Relaxed structures from a DFT study of SiH3Cl adsorbed on Si-terminated TaSi2(10-12) precovered with 7.9 CH3O per nm²

They can include metastable forms and reference structures, such as a clean host or a free molecule. Learned potentials proposed many of the starting structures, and made any amorphous part.

A slab (C12ClH39O12Si61Ta27), relaxed in rev-vdW-DF2 with the first 45 atoms held:
152
Lattice="14.3049 0 0 -4.6427 10.6756 0 0 0 27.5" pbc="T T F"
Si 10.787 1.638 6
Si 6.519 2.264 6.038
Si -0.298 5.197 6
Si 9.74 5.822 6.038
Si 2.923 8.755 6
Si -1.344 9.381 6.038
Si 13.721 0.529 6.488
Si 2.636 4.087 6.488
Si 5.857 7.646 6.488
Ta 8.317 0.564 6.88
Si 4.068 1.101 6.86
Ta 11.538 4.123 6.88
Si 7.289 4.66 6.86
Ta 0.454 7.681 6.88
Si 10.509 8.218 6.86
Ta 0.257 3.004 7.31
Ta 3.478 6.563 7.31
Ta 6.698 10.121 7.31
Ta 1.67 0.107 7.74
Ta 4.891 3.665 7.74
Ta 8.112 7.224 7.74
Si 9.069 3.049 7.759
Si -2.015 6.607 7.759
Si 1.205 10.166 7.759
Si 12.182 1.921 8.132
Si 1.098 5.48 8.132
Si 4.319 9.038 8.132
Si 6.761 2.045 8.581
Si 2.493 2.671 8.62
Si 9.982 5.604 8.581
Si 5.714 6.229 8.62
Si -1.103 9.162 8.581
Si 8.935 9.788 8.62
Si 9.695 0.936 9.069
Si -1.389 4.494 9.069
Si 1.831 8.053 9.069
Si 0.042 1.508 9.442
Si 3.263 5.067 9.442
Si 6.483 8.625 9.442
Ta 4.291 0.971 9.461
Ta 7.512 4.53 9.461
Ta 10.733 8.088 9.461
Ta 10.536 3.411 9.891
Ta -0.548 6.97 9.891
Ta 2.672 10.528 9.891
Si 5.036 3.441 10.315
Ta 0.854 4.051 10.296
Si 8.297 7.047 10.346
Ta 4.061 7.63 10.321
Si -2.83 10.555 10.341
Ta 11.946 0.555 10.358
Si 8.121 2.328 10.671
Si 11.381 5.872 10.737
Si 0.329 9.43 10.776
Si 9.181 9.572 11.12
Si 4.899 10.092 11.094
Si 2.702 2.447 11.203
Si 12.778 3.083 11.207
Si 5.931 6.045 11.202
Si 1.688 6.673 11.168
Si 5.688 1.41 11.651
Si -2.166 8.489 11.654
Si 8.88 4.975 11.77
Si 10.204 2.011 12.002
Ta 3.498 5.008 11.995
Ta 6.756 8.513 12.001
Ta 0.259 1.297 12.054
Si -0.763 5.515 12.113
Si 2.51 9.008 12.15
Ta 3.406 0.271 12.367
Ta 6.505 3.852 12.398
Ta 9.832 7.412 12.53
Ta 7.881 0.832 12.82
Si 1.173 4.179 12.806
Ta 11.156 4.394 12.938
Ta 0.065 7.999 12.936
Si 4.437 7.536 13.104
Si 4.151 2.719 13.179
Si 12.203 1.8 13.285
Si 5.705 10.565 13.315
Si 7.351 6.429 13.351
Si 8.706 3.142 13.502
Si -3.38 9.803 13.581
Si 8.436 9.882 13.554
O 0.742 2.76 13.684
Si -2.217 6.947 13.734
Si 1.971 6.317 13.779
O 6.415 5.214 14.216
O 8.751 6.583 14.382
Si 4.857 0.001 14.51
O 6.593 0.494 14.593
O 9.706 3.909 14.693
O 11.948 5.414 14.734
O 4.247 7.657 14.8
O 0.4 9.002 14.895
C 0.878 2.545 15.101
O 8.139 9.758 15.226
O -3.121 10.101 15.244
H 1.56 1.703 15.263
H -0.346 5.243 15.303
H 3.786 4.767 15.352
O 1.996 5.826 15.416
H 6.122 8.408 15.367
H -0.115 2.296 15.499
H 1.247 3.464 15.571
C 6.444 4.789 15.577
H 5.685 4.002 15.693
C -1.357 5.034 15.685
C 5.077 8.341 15.721
H 8.25 0.622 15.82
H 3.738 2.404 15.773
H 10.67 2.426 15.816
H 7.428 4.369 15.834
C 9.012 6.802 15.773
C 7.172 0.833 15.872
H -1.458 3.96 15.897
H 10.102 6.784 15.903
H 4.713 9.371 15.892
H 12.367 0.953 16.042
C 10.043 3.321 15.959
H -2.318 8.319 15.982
O 4.398 0.448 16.065
H 7.023 1.907 16.068
C 3.097 5.234 16.075
H 8.613 7.779 16.079
H 1.953 8.344 16.121
C 0.859 8.461 16.148
H 6.208 5.637 16.239
C 12.898 0.012 16.284
H 0.404 7.473 16.277
C -2.831 9.242 16.324
H 8.57 5.997 16.374
H 13.952 0.249 16.499
H 9.122 3.041 16.493
H 10.588 4.072 16.547
C 3.982 1.688 16.58
H -1.516 5.614 16.613
H 6.709 0.245 16.675
H 3.649 5.991 16.657
H 5.05 7.8 16.684
H 2.734 4.453 16.768
H -3.754 8.953 16.858
H 0.548 9.137 16.957
H -2.157 9.768 17.018
H 3.083 1.544 17.204
H 4.777 2.131 17.21
H 7.79 10.246 17.182
H 0.655 5.627 18.044
Cl 0.251 2.789 18.546
Si 0.796 4.686 19.185
H 2.206 4.626 19.653
H -0.107 5.066 20.304

A slab (C12ClH39O12Si61Ta27), relaxed in rev-vdW-DF2 with the first 45 atoms held:
152
Lattice="14.3049 0 0 -4.6427 10.6756 0 0 0 27.5" pbc="T T F"
Si 10.787 1.638 6
Si 6.519 2.264 6.038
Si -0.298 5.197 6
Si 9.74 5.822 6.038
Si 2.923 8.755 6
Si -1.344 9.381 6.038
Si 13.721 0.529 6.488
Si 2.636 4.087 6.488
Si 5.857 7.646 6.488
Ta 8.317 0.564 6.88
Si 4.068 1.101 6.86
Ta 11.538 4.123 6.88
Si 7.289 4.66 6.86
Ta 0.454 7.681 6.88
Si 10.509 8.218 6.86
Ta 0.257 3.004 7.31
Ta 3.478 6.563 7.31
Ta 6.698 10.121 7.31
Ta 1.67 0.107 7.74
Ta 4.891 3.665 7.74
Ta 8.112 7.224 7.74
Si 9.069 3.049 7.759
Si -2.015 6.607 7.759
Si 1.205 10.166 7.759
Si 12.182 1.921 8.132
Si 1.098 5.48 8.132
Si 4.319 9.038 8.132
Si 6.761 2.045 8.581
Si 2.493 2.671 8.62
Si 9.981 5.604 8.581
Si 5.714 6.229 8.62
Si -1.103 9.162 8.581
Si 8.935 9.788 8.62
Si 9.695 0.936 9.069
Si -1.389 4.494 9.069
Si 1.831 8.053 9.069
Si 0.042 1.508 9.442
Si 3.263 5.067 9.442
Si 6.483 8.625 9.442
Ta 4.291 0.971 9.461
Ta 7.512 4.53 9.461
Ta 10.733 8.088 9.461
Ta 10.536 3.411 9.891
Ta -0.548 6.97 9.891
Ta 2.672 10.528 9.891
Si 5.041 3.452 10.317
Ta 0.861 4.052 10.304
Si 8.296 7.038 10.341
Ta 4.071 7.619 10.277
Si -2.829 10.557 10.333
Ta 11.964 0.568 10.364
Si 8.148 2.314 10.652
Si 11.369 5.865 10.731
Si 0.305 9.445 10.687
Si 4.95 10.169 11.106
Si 2.7 2.437 11.212
Si 12.78 3.104 11.191
Si 5.934 6.002 11.2
Si 1.672 6.682 11.234
Si 9.178 9.579 11.173
Si 5.635 1.374 11.699
Si -2.176 8.496 11.694
Si 8.88 4.962 11.761
Ta 0.286 1.363 12.002
Si 10.254 1.898 12
Ta 3.454 5.008 12.003
Ta 6.707 8.484 12.016
Si -0.808 5.513 12.126
Si 2.52 8.999 12.122
Ta 3.338 0.237 12.39
Ta 6.527 3.8 12.408
Ta 9.788 7.416 12.541
Ta 7.89 0.846 12.779
Si 1.12 4.303 12.864
Ta 11.124 4.341 12.904
Si 4.462 7.551 12.92
Ta 0.073 8.02 12.869
Si 4.194 2.824 13.128
Si 12.231 1.753 13.219
Si 7.368 6.375 13.339
Si 8.753 3.111 13.436
Si -3.677 9.86 13.487
Si 5.192 10.041 13.478
Si 1.056 10.386 13.52
O 0.766 2.784 13.656
Si -2.319 6.849 13.697
Si 8.073 10.028 13.653
O 6.505 5.129 14.222
O 3.501 1.744 14.293
Si 2.818 5.921 14.299
O 8.735 6.642 14.4
O 1.567 7.121 14.605
O 9.7 3.846 14.679
O 4.25 7.084 14.692
O -1.185 7.72 14.684
O 11.88 5.409 14.753
C 0.747 2.493 15.058
O -3.101 10.093 15.104
H 1.387 1.626 15.23
H 2.621 8.85 15.175
H -0.29 2.254 15.35
H -0.412 5.182 15.264
O 7.958 9.745 15.337
H 1.114 3.362 15.617
C 6.329 4.706 15.574
C -1.416 4.932 15.647
H 5.984 7.766 15.599
C 1.901 8.129 15.59
H 5.012 1.396 15.705
C 3.93 1.614 15.655
H 10.755 2.394 15.747
H -1.512 3.842 15.727
H 5.287 4.371 15.689
O 2.872 5.042 15.734
H 7.01 3.866 15.793
C 8.977 6.708 15.799
C 4.915 7.658 15.841
C 10.007 3.183 15.916
H 10.043 6.933 15.944
H 0.996 8.68 15.854
H 6.213 10.67 16.019
H 3.367 0.783 16.102
C -1.269 8.061 16.065
H 4.501 8.647 16.084
H 3.711 2.552 16.189
H -1.061 9.134 16.182
H 9.09 2.73 16.329
H 6.527 5.534 16.267
H 8.758 5.739 16.27
H 8.371 7.512 16.25
C 7.276 10.523 16.295
H 12.379 0.848 16.416
H -2.281 7.85 16.438
C -3.685 10.052 16.389
H 2.32 7.669 16.497
H 0.285 0.234 16.558
H 10.401 3.933 16.617
H -1.562 5.389 16.641
H -0.542 7.466 16.641
H 10.038 9.134 16.563
H 4.776 6.97 16.686
H 1.218 5.675 16.86
C 2.216 5.218 16.976
H -2.877 10.108 17.142
H 7.322 10.002 17.268
H 2.09 4.231 17.452
H 2.814 5.849 17.66
H 0.286 9.281 18.798
Cl 3.178 9.532 18.863
Si 1.373 9.162 19.808
H 1.41 7.785 20.369
H 1.194 10.162 20.892

A slab (C12H36O12Si60Ta27), relaxed in rev-vdW-DF2 with the first 45 atoms held:
147
Lattice="14.3049 0 0 -4.6427 10.6756 0 0 0 27.5" pbc="T T F"
Si 10.787 1.638 6
Si 6.519 2.264 6.038
Si -0.298 5.197 6
Si 9.74 5.822 6.038
Si 2.923 8.755 6
Si -1.344 9.381 6.038
Si 13.721 0.529 6.488
Si 2.636 4.087 6.488
Si 5.857 7.646 6.488
Ta 8.317 0.564 6.88
Si 4.068 1.101 6.86
Ta 11.538 4.123 6.88
Si 7.289 4.66 6.86
Ta 0.454 7.681 6.88
Si 10.509 8.218 6.86
Ta 0.257 3.004 7.31
Ta 3.478 6.563 7.31
Ta 6.698 10.121 7.31
Ta 1.67 0.107 7.74
Ta 4.891 3.665 7.74
Ta 8.112 7.224 7.74
Si 9.069 3.049 7.759
Si -2.015 6.607 7.759
Si 1.205 10.166 7.759
Si 12.182 1.921 8.132
Si 1.098 5.48 8.132
Si 4.319 9.038 8.132
Si 6.761 2.045 8.581
Si 2.493 2.671 8.62
Si 9.981 5.604 8.581
Si 5.714 6.229 8.62
Si -1.103 9.162 8.581
Si 8.935 9.788 8.62
Si 9.695 0.936 9.069
Si -1.389 4.494 9.069
Si 1.831 8.053 9.069
Si 0.042 1.508 9.442
Si 3.263 5.067 9.442
Si 6.483 8.625 9.442
Ta 4.291 0.971 9.461
Ta 7.512 4.53 9.461
Ta 10.733 8.088 9.461
Ta 10.536 3.411 9.891
Ta -0.548 6.97 9.891
Ta 2.672 10.528 9.891
Ta 0.861 4.06 10.25
Ta 11.962 0.51 10.304
Si 5.052 3.438 10.307
Si 8.257 7.027 10.33
Ta 4.094 7.649 10.297
Si -2.81 10.565 10.321
Si 8.171 2.317 10.652
Si 11.398 5.879 10.675
Si 0.302 9.433 10.71
Si 2.693 2.453 11.238
Si 12.785 3.116 11.155
Si 1.684 6.638 11.233
Si 9.161 9.582 11.218
Si 4.904 10.19 11.223
Si 5.914 6.044 11.272
Si 8.868 4.938 11.747
Si -2.14 8.469 11.737
Si 5.629 1.346 11.776
Ta 0.292 1.449 11.983
Ta 6.726 8.55 11.98
Si 10.309 1.904 12.104
Ta 3.469 4.993 12.084
Si -0.65 5.45 12.13
Si 2.481 8.991 12.085
Ta 3.339 0.219 12.409
Ta 6.52 3.79 12.351
Ta 9.789 7.365 12.372
Ta 7.912 0.871 12.75
Si 1.066 3.887 12.848
Ta 11.144 4.39 12.801
Si 12.286 0.794 12.894
Si 4.366 7.482 12.908
Ta 0.12 7.964 12.893
Si 4.191 2.821 13.147
Si -3.638 9.931 13.122
Si 7.429 6.382 13.233
Si -2.243 6.664 13.421
Si 8.754 3.144 13.514
O 7.157 9.981 13.673
Si 1.027 10.337 13.718
Si -1.143 3.039 13.811
Si 4.154 9.549 14.021
O 3.563 1.6 14.199
O 10.026 8.873 14.347
Si 2.562 5.675 14.483
O 9.848 3.923 14.636
O 1.435 7.035 14.567
O -1.425 7.429 14.736
O 7.133 5.918 14.83
C 7.223 9.755 15.093
H 1.836 1.871 15.298
H 6.732 8.799 15.308
O 5.51 0.055 15.368
O 1.737 4.457 15.361
H 8.267 9.729 15.403
C 2.894 1.631 15.46
O -0.955 2.862 15.486
H -0.158 0.937 15.608
H 5.17 4.746 15.563
H 9.063 6.114 15.615
O 4.381 9.145 15.637
H 6.691 10.567 15.61
H 7.157 1.303 15.707
H 10.613 2.295 15.706
O 3.645 6.175 15.666
C -3.779 8.823 15.694
H -2.721 9.12 15.729
H -0.531 5.855 15.785
C 1.438 7.779 15.823
H 0.602 8.482 15.806
H 3.017 0.64 15.92
H 5.573 2.088 15.857
C 10.219 3.31 15.88
C 8.005 6.143 15.926
C -1.306 6.618 15.924
H 2.382 8.324 15.918
C 6.116 1.144 16.043
H 3.354 2.398 16.099
H -2.265 6.11 16.117
H 10.423 7.797 16.07
C -0.602 1.724 16.242
H 11.007 3.921 16.339
C 4.569 5.31 16.298
H 9.935 9.498 16.336
H 9.058 0.421 16.407
H 7.793 7.118 16.401
H 9.333 3.258 16.534
H 12.81 1.309 16.744
H 7.837 5.35 16.673
H 1.333 7.092 16.671
C 4.367 10.043 16.734
C 1.476 4.434 16.758
H -1.06 7.27 16.772
H 0.39 4.453 16.937
H 5.256 5.928 16.896
H 0.128 2.003 17.02
H 4.065 4.594 16.974
H 6.103 0.932 17.125
H 1.871 3.498 17.19
H 1.953 5.276 17.282
H 3.444 9.901 17.322
H 5.231 9.824 17.384
